Computed values

1. Mn3FeCo2Ni6 [Pmm2], -1% biaxial strain in the (001) plane: HSE06 calculated bandgap 0.00 eV
2. cubic ScMn2 [Fd-3m]: PBEsol ν_VRH 0.382, longitudinal sound velocity vl (polycrystalline) 6.238 km s⁻¹, polycrystalline shear wave velocity 2.728 km s⁻¹, Debye temperature from elastic constants 386.4 K
3. orthorhombic Gd3Pd3AlGa2 [Amm2], at the lattice parameters of Gd3Ni3AlGa2: r2SCAN net spin moment 2.46 μ_B/atom
4. orthorhombic SnCd3SeTe3 [Amm2], [100], [010] shear strain component = +4.5%: r2SCAN calculated bandgap 0.21 eV
5. tetragonal ScSnO [P4/nmm]: MACE-MPA-0 (machine-learned potential) (remark: without LO-TO splitting) top zone-centre optical mode 463 cm-1
6. scheelite-type SmAsO4: r2SCANh largest atomic spin magnetic moment 4.927 μ_B
7. cubic MoAg [Pm-3m]: PBEsol density of states within about 0.2 eV of the Fermi energy 1.343 states/eV per atom, average Fermi velocity 4.055 10⁵ m/s, total energy with respect to the Pmma structure 453.9 meV/atom
8. monoclinic C7H8S [P21]: M08-HX calculated bandgap 6.70 eV